[HSE] P_Si defect near the polar-face SiO2/4H-SiC interface, 2.3 Å into the amorphous SiO2 from interface 2, the C face, (000-1), of 4H-SiC against SiO2, at a site bonded to 1 C + 3 O (remark: one site in one model; one charge is only metastable; its depth differs with its charge; this method missed its lab check): +1/-1 trap level above the valence band edge of amorphous SiO2 = 5.46 eV, separation between the amorphous SiO2 conduction-band edge and the +1/-1 trap level, EC − Et = 2.01 eV